Computed values

cubic VFeSb, at p = 2.5 GPa by DFT-LDA (remark: without LO-TO splitting) -> top zone-centre optical mode 298 cm^-1
Mg2BiN (space group R-3m) by HSE06 hybrid DFT (remark: without LO-TO splitting) -> top zone-centre optical mode 464 cm^-1
FePt2Zn (space group P4/mmm) by SOGGA (remark: without LO-TO splitting) -> top zone-centre optical mode 269 cm^-1
MgZnS2 (space group I-42d), [110] axis strained uniaxially by +2% by PET-OMat-S (machine-learned potential) (remark: without LO-TO splitting) -> top zone-centre optical mode 332 cm^-1